Calculated properties

At the B3LYP-D4/C-PCM level, the first transition state for H3PO4-assisted hydrolysis of the Si–N bond in the silicon nitride cluster model Si(NH2)(OH)2-N(SiH3)2 in aqueous solution (3 further explicit waters, etchant at 1 mol/L, associative path; at this point: Si-O forms) shows a Si–N distance to the leaving group of 1.709 angstrom, a magnitude of the imaginary vibrational frequency of 108 1/cm, a forming Si–O bond distance of 2.449 angstrom and an angle between the forming bond and the leaving-group bond of 88 degrees.
According to B3LYP-D4/C-PCM, the initial intermediate in the rupture of the Si-N bond of Si(NH2)F2-NH2, a molecular model of silicon nitride, by the OH⁻ anion in water (3 further explicit waters, etchant at 1 mol/L, associative path; at this point: adduct) has a Si–N distance to the leaving group of 1.757 angstrom, an internuclear separation R(Si–O) of the new bond of 1.689 angstrom and an angle θ between the newly formed bond and the bond to the leaving group (LG) of 119 degrees.
At the B3LYP-D4/C-PCM level, the third transition state in the aqueous cleavage of the Si-N bond of Si(NH2)2-NH in the ring Si(NH2)2NH(SiH2NH) (a cluster model of silicon nitride) by water (helped by H3PO4) (3 further explicit waters, etchant at 1 mol/L, associative path; at this point: 2 H transfers) shows a Si–N distance to the leaving group of 2.041 angstrom and a magnitude of the imaginary vibrational frequency of 850 1/cm.
At the B3LYP-D4/C-PCM level, the second transition state in the aqueous cleavage of the Si-N bond of SiH2(NH2)-NHSiH3 (a cluster model of hydrogen-rich nitride or polysilazane) by water (helped by H3PO4) (3 further explicit waters, etchant at 1 mol/L, associative path; at this point: 2 H transfers) shows a Si–N distance to the leaving group of 1.803 angstrom and a magnitude of the imaginary vibrational frequency of 881 1/cm.
According to B3LYP-D4/C-PCM, the third transition state in the aqueous cleavage of the Si-N bond of Si(OSiH3)(NH2)2-NHSiH3 (a cluster model of silicon oxynitride) by HF2⁻ (3 further explicit waters, etchant at 1 mol/L, associative path; at this point: H transfer) has a Si–N distance to the leaving group of 1.994 angstrom and a magnitude of the imaginary vibrational frequency of 790 1/cm.
According to B3LYP-D4/C-PCM, TS1 for cleavage of the Si–N bond of Si(OH)3–NHSiF3 (silicon nitride cluster model) by aqueous H3PO4 (3 further explicit waters, etchant at 1 mol/L, associative path; at this point: Si-O forms) has a Si–N distance to the leaving group of 1.730 angstrom, a magnitude of the imaginary vibrational frequency of 112 1/cm, a forming Si–O bond distance of 2.224 angstrom and an angle between the forming bond and the leaving-group bond of 81 degrees.
According to B3LYP-D4/C-PCM, the fourth transition state in the aqueous cleavage of the Si-N bond of SiF2-NH in the ring SiF2NH(SiH2NH)2 (a cluster model of silicon nitride) by water (3 further explicit waters, in pure water, associative path; at this point: Si-N breaks) has a Si–N distance to the leaving group of 2.443 angstrom and a magnitude of the imaginary vibrational frequency of 155 1/cm.
At the B3LYP-D4/C-PCM level, the first transition state for NH3-assisted hydrolysis of the Si–N bond in the silicon nitride cluster model Si(NH2)3-NHSiH3 in aqueous solution (3 further explicit waters, etchant at 1 mol/L, associative path; at this point: Si-O forms and H transfer) shows a Si–N distance to the leaving group of 1.757 angstrom, a magnitude of the imaginary vibrational frequency of 767 1/cm, a forming Si–O bond distance of 2.000 angstrom and an angle between the forming bond and the leaving-group bond of 87 degrees.